Computed values

| formula | space group | system | measured | functional | calculated density [g/cm³] | mean NN distance [Å] | shortest interatomic distance involving Ta [Å] |
|---|---|---|---|---|---|---|---|
| sodium tantalate (NaTaO<sub>3</sub>) | Pnma, No. 62 | at p = 8 GPa | NaTaO3 (perovskite type, Pnma) at ambient pressure: density 7.119 g/cm³ (X-ray cell volume) | LDA | 7.787 | 2.009 | 1.951 |